Computed values

Formula  Space group  Functional  Result  lab value
anatase-type SnO2  I41/amd, #141  r2SCAN  crystallographic density D_x 6.102 g/cc; avg. NN distance r_NN 2.058 Å; length of lattice vector a 4.005 Å; unit-cell parameter c 10.23 Å; mean Sn–neighbor distance (6 nearest neighbors) 2.066 Å  SnO2 (rutile, P42/mnm): density = 6.994 g/cm³
BeZn3Te4  P-43m  r2SCAN  crystallographic density D_x 5.495 g/cc; avg. NN distance r_NN 2.544 Å; length of lattice vector a 6.002 Å; mean Zn–neighbor distance (4 nearest neighbors) 2.638 Å; mean Be–neighbor distance (4 nearest neighbors) 2.488 Å  -
NbRuAl  Cmcm  r2SCAN  crystallographic density D_x 7.751 g/cc; avg. NN distance r_NN 2.626 Å; length of lattice vector a 4.194 Å; cell parameter along the b axis 8.668 Å; unit-cell parameter c 5.208 Å; Nb-site bond length averaged over the 15 nearest neighbours 3.008 Å  -
ZrLuSbO6  P312, #149  r2SCAN  crystallographic density D_x 6.901 g/cc; avg. NN distance r_NN 2.035 Å; length of lattice vector a 5.338 Å; unit-cell parameter c 4.719 Å; Zr-site bond length averaged over the 6 nearest neighbours 2.101 Å  -
SrNiP  P-6m2  r2SCAN  crystallographic density D_x 4.946 g/cc; avg. NN distance r_NN 2.564 Å; length of lattice vector a 3.899 Å; unit-cell parameter c 4.520 Å; Ni-site bond length averaged over the 3 nearest neighbours 2.251 Å  -
intermetallic ScHfRh2  Fm-3m, #225  r2SCAN  crystallographic density D_x 10.54 g/cc; avg. NN distance r_NN 2.800 Å; length of lattice vector a 6.467 Å; Hf-site bond length averaged over the 8 nearest neighbours 2.800 Å  -
ordered Hf1.75Ti0.25N  Imm2, #44  r2SCAN  crystallographic density D_x 12.48 g/cc; avg. NN distance r_NN 2.186 Å; length of lattice vector a 6.447 Å; cell parameter along the b axis 7.533 Å; unit-cell parameter c 7.413 Å; mean Ti–neighbor distance (3 nearest neighbors) 2.142 Å  -
Mo3NbS2Se6  P3m1, #156  r2SCAN+D3(BJ)  crystallographic density D_x 6.309 g/cc; avg. NN distance r_NN 2.503 Å; length of lattice vector a 3.305 Å; unit-cell parameter c 25.56 Å; Nb-site bond length averaged over the 6 nearest neighbours 2.566 Å  -